Simulation summary

Formula	Symmetry	System	Functional	Remark	Base-10 logarithm of the number of vacancies per host atom needed to bind half of the iodine atoms at 100 °C	Base-10 logarithm of the number of vacancies per host atom needed to bind half of the iodine atoms at 400 °C	Base-10 logarithm of the number of vacancies per host atom needed to bind half of the iodine atoms at 800 °C
TiN	Fm-3m, #225	one I atom captured by the N monovacancy	r²SCAN+rVV10 on rescaled r²SCAN geometries	not checked against measurements; the small cell strains the interstitial, raising its energy; the small cell strains the trapped impurity, raising its energy	-89.0	-49.0	-30.4
Al3Sc	Pm-3m, #221	one I atom captured by the Sc monovacancy	PBEsol on rescaled r²SCAN geometries	not checked against measurements; the small cell strains the interstitial, raising its energy	-39.4	-22.3	-14.4
Cu	Fm-3m, #225	I–vacancy complex	PBEsol on rescaled r²SCAN geometries	not checked against measurements; the small cell strains the interstitial, raising its energy	-61.6	-33.6	-20.6